bare Mo(110) versus α-cristobalite SiO2(101) with 4.9 Si-H per nm², initial uptake of bis(ethylbenzene)molybdenum with no inhibitor, precursor at 10 Pa
functional: transition-state theory on r2SCAN+rVV10 (no better than guessing on published processes)
remark: this method missed its lab check on sticking probabilities; first steps on ideal surfaces, not a film's selectivity; the limits are for a further step that takes 1 s or no time; this approach missed its lab check on selectivity; uptake on H-terminated cristobalite is rough; uptake on Mo(110) may be too high
log10(r_Mo(110) / r_H:cristobalite), lower limit, at 150 °C: 19.5
log10(r_Mo(110) / r_H:cristobalite), lower limit, at 250 °C: 16.6
log10(r_Mo(110) / r_H:cristobalite), lower limit, at 350 °C: 14.5
upper limit of the uptake-rate contrast in decades, Mo(110) over H-terminated cristobalite, at 150 °C: 27.2
upper limit of the uptake-rate contrast in decades, Mo(110) over H-terminated cristobalite, at 250 °C: 23.7
upper limit of the uptake-rate contrast in decades, Mo(110) over H-terminated cristobalite, at 350 °C: 20.6